DFT results

crystal & system & theory & remark & log10 of the rate constant of the reaction from the adsorbed state in s⁻¹ (400 °C) \\
\hline
clean W(110) & reaction [C3H4F3S]* + MoCl5 → Cl* + [C3H4F3S]MoCl4 at a full inhibitor layer of CF3C2H4SH (bound by CF3C2H4SH → C3H4SF3* + ½ H2; 6.1 per nm²), cell footprint 1.48 nm², gas pressure set to 10 Pa & transition-state theory on optB88-vdW//r2SCAN+rVV10 & not checked against measurements; from a constrained structure, not a true saddle; the top may be a constrained point on the way into the layer; with estimated vibrations & -35.1 \\
amorphous SiO2 with 4.1 OH per nm² & reaction O-H* + SiH2I2 → O-SiHI2* + H2 at a full inhibitor layer of (dimethylamino)trimethylsilane (bound by SiMe3(NMe2) + H* → SiC3H9* + C2H7N; 2.8 per nm²), less one molecule per cell,, 1.45 nm² cell, gas at 10 Pa & transition-state theory on ωB97M-V//r2SCAN+rVV10 & not checked against measurements; a higher saddle may lie on the way; an unconfirmed saddle; one patch of a glass that a learned potential made; the slab has a lower form; with estimated vibrations & -1.2 \\